Calculated properties

| crystal | case | method | remark | atomic binding energy to the surface, referenced to the atom in vacuum (positive if bound) [eV] |
|---|---|---|---|---|
| single W adatom on Si(111), with one CH3 on each top Si atom | no chemical reaction with the support | HSE06+D3(BJ)//r²SCAN+rVV10 | the same calculation in r2SCAN+rVV10 missed its lab check; rests on an intact structure that is metastable against reacting with the surface | 0.38 |